Simulation summary

DFT (LDA) gives the (100) surface plane of Zr4PtZn (space group C2/m) (16.3 Å thick film) a work function of 3.46 eV.